prereaction complex for the ligand exchange WH₂Cl₃(g) + SiH₄(g) → WH₃Cl₂(g) + SiH₃Cl(g), S = 1/2 | ωB97X-D3(BJ) | r_W–Cl (bond cleaved in the reaction): 2.30 Å | Mayer bond order (MBO) of the W–Cl bond cleaved during the reaction: 1.03 | r_Si–H (bond cleaved in the reaction): 1.53 Å | Mayer bond order (MBO) of the Si–H bond cleaved during the reaction: 0.63 | W-H bond distance (bond that forms during the reaction): 1.92 Å | W–H Mayer BO (bond made in the reaction): 0.29
reactant complex (RC) of the protolysis WO(OH)₃Cl(g) + H₂O(g) → WO(OH)₄(g) + HCl(g), multiplicity = 1 | ωB97X-D3(BJ) | r_W–Cl (bond cleaved in the reaction): 2.41 Å | Mayer bond order (MBO) of the W–Cl bond cleaved during the reaction: 0.89 | r_H–O (bond cleaved in the reaction): 0.97 Å | Mayer bond order (MBO) of the H–O bond cleaved during the reaction: 0.96 | W-O bond distance (bond that forms during the reaction): 2.46 Å | W–O Mayer BO (bond made in the reaction): 0.25
an intermediate of the gas-phase insertion WO2Cl2 + GeH2 → WO2(GeH2Cl)Cl, singlet, with both the old and the new bonds | ωB97X-D3(BJ) | r_W–Cl (bond cleaved in the reaction): 2.60 Å | Mayer bond order (MBO) of the W–Cl bond cleaved during the reaction: 0.43 | W-Ge bond distance (bond that forms during the reaction): 2.55 Å | W–Ge Mayer BO (bond made in the reaction): 0.77 | Ge-Cl bond distance (bond that forms during the reaction): 2.28 Å | Ge–Cl Mayer BO (bond made in the reaction): 0.73
the transition state of the gas-phase protolysis WO2(NH2)Cl + NH3 → WO2(NH2)2 + HCl, singlet path | ωB97X-D3(BJ) | length of the W-Cl bond being cleaved: 3.12 Å | breaking-bond W-Cl MBO: 0.23 | length of the H-N bond being cleaved: 1.44 Å | breaking-bond H-N MBO: 0.28 | r_W–N (forming bond): 2.05 Å | W–N Mayer bond order (forming bond): 0.83
intermediate complex in the ligand exchange WH(O)₂Cl + BH₃ → WH₂(O)₂ + BH₂Cl in the gas phase, singlet state, old and new bonds both present | ωB97X-D3(BJ) | r_W–Cl (bond cleaved in the reaction): 2.43 Å | Mayer bond order (MBO) of the W–Cl bond cleaved during the reaction: 0.59 | r_B–H (bond cleaved in the reaction): 1.24 Å | Mayer bond order (MBO) of the B–H bond cleaved during the reaction: 0.78 | W-H bond distance (bond that forms during the reaction): 2.19 Å | W–H Mayer BO (bond made in the reaction): 0.17
reaction WO₂Cl₂ + CH₃CH(CH₃)OH → WO₂(CH₃CH(CH₃)O)Cl + HCl in the gas phase | ωB97X-D3(BJ) | length of the first reactant's tungsten–chlorine bond undergoing reaction: 2.25 Å | Mayer bond order of the reacting W-Cl bond in the first reactant: 1.09 | atomic charge of W in the first reactant from Hirshfeld population analysis: 0.78 e | length of the reacting H–O bond in the second reactant: 0.96 Å | MBO(H–O) for the reacting bond in the second reactant: 0.98